When hexagonal Ni6Sn2Si in P-62m is calculated with DFT-r2SCAN, the real part of the dielectric function at 633 nm is -4.5 and the Im(ε) at 633 nm is 23.

We ran r2SCAN+U on orthorhombic K3Ni(CO3)(PO4) in Pmmn and found that its b-axis hole effective mass is 12 m₀, its a-axis hole effective mass is 16 m₀ and its c-axis hole effective mass is 19 m₀.

When tetragonal Y2TiPd3Ga4 in P-4m2 is calculated with DFT-r2SCAN, the interband imaginary permittivity ε″ at 0.5 eV is 56, the interband imaginary permittivity ε″ at 0.75 eV is 43, the interband imaginary permittivity ε″ at 1 eV is 40, the interband imaginary permittivity ε″ at 1.25 eV is 44, the interband imaginary permittivity ε″ at 1.5 eV is 25 and the interband imaginary permittivity ε″ at 2 eV is 15.

When NbNiRhIr in Pmmm is calculated with DFT-r2SCAN, the average interband ε₂ between 800 and 2500 nm is 34.

We ran DFT-r2SCAN on tetragonal Co8Ir in I4/mmm and found that its absolute local spin moment on Co including SOC is 1.99 μB, its absolute local spin moment on Ir including SOC is 0.81 μB and its net spin magnetic moment including spin–orbit interaction is 15.86 μB per formula unit.

When trigonal Ni3Cu2Al in P-3m1 is calculated with DFT-r2SCAN, the DOS at the Fermi level is 0.59 per eV per atom.

We ran DFT-r2SCAN on Pd2AuAl2 in P4/mbm and found that its average volume per atom is 15.2 Å^3/atom.

We ran DFT-r2SCAN on Cs2LiCr(CN)6 in Fm-3m and found that its maximum local spin magnetic moment μ_spin within a sphere is 2.23 μB.

We ran r2SCAN shifted to the HSE06 gap on rhombohedral Lu6WO12 in R-3 and found that its ordinary index n_o at 589 nm (E ⊥ c) is 2.11 and its refractive index along the c axis at 589 nm is 2.07.

We ran DFT-r2SCAN on CsTlPbF4 in I4mm and found that its average Bader volume per Cs atom is 37.8 Å³, its average Bader volume per Tl atom is 33.2 Å³, its average Bader volume per Pb atom is 20.8 Å³ and its average Bader volume per F atom is 17.7 Å³.

We ran r2SCAN + SOC on monoclinic AgHgSe in C2/m and found that its valence-band spin splitting Δ_v is 0.00 meV, its k-linear spin-splitting coefficient of the valence band is 0.00 eV Å, its magnitude of the conduction-band spin splitting is 0.00 meV and its CB spin-splitting coefficient α is 0.00 eV Å.

We ran DFT-r2SCAN on LiCeGe2 in Pnma and found that its magnetisation μ_0M is 0.15 T and its DOS spin polarization at E_F is -3 %.

When orthorhombic Ta3Ir4Ga in Pmmm is calculated with DFT-r2SCAN, the 5d-projected local density of states at the Fermi level per eV per tantalum atom is 0.89, the 5d-projected local density of states at the Fermi level per eV per iridium atom is 0.38, the 4s-projected local density of states at the Fermi level per eV per gallium atom is 0.022 and the 4p-projected local density of states at the Fermi level per eV per gallium atom is 0.19.

We ran r2SCAN+U on monoclinic KNaVO3 in C2/c and found that its nearest-neighbour V–O distance is 1.71 Å, its nearest-neighbour Na–O distance is 2.29 Å and its nearest-neighbour K–O distance is 2.75 Å.

We ran DFT-r2SCAN on cubic V6NiSb in Pm-3 and found that its real part of the dielectric function at 633 nm is -14 and its Im(ε) at 633 nm is 31.

We ran DFT-r2SCAN on SrRh2Zn2 in I4/mmm and found that its interband imaginary permittivity ε″ at 3 eV is 9.9 and its interband imaginary permittivity ε″ at 5 eV is 5.0.

We ran DFT-r2SCAN on tetragonal SrAu3Ge in P4/nmm and found that its 4d-projected local density of states at the Fermi level per eV per strontium atom is 0.57, its 5d-projected local density of states at the Fermi level per eV per gold atom is 0.072, its 4s-projected local density of states at the Fermi level per eV per germanium atom is 0.091 and its 4p-projected local density of states at the Fermi level per eV per germanium atom is 0.33.

When K2CaCd2S4 in C2/m is calculated with DFT-HSE06, the calculated lowest direct bandgap is 2.71 eV and the calculated E_g^SOC is 2.71 eV.

When monoclinic C6H5BF2O2 in P21/c is calculated with r2SCAN+rVV10, the electron DOS mass m_de is 4.9 m₀, the CB effective density of states at 300 K is 2.7e+20 cm^-3, the energy offset of the second conduction band from the first is 0.00 eV, the hole effective mass is 4.1 m₀, the hole density-of-states effective mass is 6.3 m₀ and the effective density of states at the valence band edge at 300 K is 4e+20 cm^-3.

We ran DFT-r2SCAN on Sr2Pd3Ga4Al in P-4m2 (remark: metallic, and in good metals electrons carry most of the heat) and found that its Pugh's ratio B/G is 3.56, its longitudinal speed of sound is 4.09 km s⁻¹, its transverse acoustic velocity is 1.85 km s⁻¹, its average acoustic velocity is 2.08 km s⁻¹, its characteristic Debye temperature Θ is 228 K and its minimum lattice thermal conductivity is 0.58 W m-1 K-1.

When MnNi8 in I4/mmm is calculated with DFT-r2SCAN, the magnetisation μ_0M is 1.10 T and the DOS spin polarization at E_F is -61 %.

When YNi4Ag in F-43m is calculated with DFT-r2SCAN, the DOS at the Fermi level is 0.76 per eV per atom.

We ran DFT-r2SCAN on TiPd2Au3 in P21/m and found that its average Bader volume per Ti atom is 9.7 Å³, its average Bader volume per Pd atom is 16.3 Å³ and its average Bader volume per Au atom is 18.2 Å³.

We ran r2SCAN shifted to the HSE06 gap on monoclinic PbBeGeO4 in Cm and found that its long-wavelength refractive index is 1.92, its high-frequency dielectric constant is 3.67, its refractive index at 589 nm is 1.96, its Δn (long-wavelength limit) is 0.027, its birefringence value (Δn) at λ = 589 nm is 0.034 and its V-number is 31.

When FrAm(SeO4)2 in P-1 is calculated with DFT-r2SCAN, the average volume per atom is 20.3 Å^3/atom.

We ran DFT-r2SCAN on MgPd5Au2 in Pbam and found that its ΔE_f is -0.32 eV/atom.

We ran r2SCAN+rVV10 on C4H6N4O in P21/c and found that its occupation n_2p per C atom is 2.4, its C 2p-band center vs. VBM (occupied states) is -5.66 eV, its occupation n_1s per H atom is 0.5, its H 1s-band center vs. VBM (occupied states) is -8.30 eV, its occupation n_2p per O atom is 4.8 and its O 2p-band center vs. VBM (occupied states) is -3.66 eV.

We ran r2SCAN+U shifted to the HSE06 gap on Ca2TiNbO6 in P21/m and found that its refractive index at 589 nm in a direction 25° from the a axis is 2.26, its n_b(589 nm) is 1.99 and its n(589 nm) at 26° from c is 2.96.

We ran DFT-r2SCAN on tetragonal TiFe2Pt in P4/mmm and found that its nearest-neighbour Fe–Pt distance is 2.67 Å and its nearest-neighbour Ti–Fe distance is 2.67 Å.

We ran DFT-r2SCAN on monoclinic Ca2GaSi2 in C2/m and found that its bare conduction-electron plasma energy E_p is 2.80 eV, its smallest principal Drude plasma energy ħω_p is 1.73 eV, its energy of the lowest plasmon mode is 13.85 eV, its total solar absorptance of an opaque surface is 55 %, its T_vis of a 10 nm film is 32 % and its energy width ΔE of the hyperbolic window is 0.15 eV.

When ScZrAu in Cmcm is calculated with DFT-r2SCAN, the average Sc Bader charge is 1.55 e, the average Zr Bader charge is 0.38 e and the average Au Bader charge is -1.93 e.

We ran DFT-r2SCAN on tetragonal HfCu4Si2 in P42/mnm and found that its ΔE_f is -0.33 eV/atom.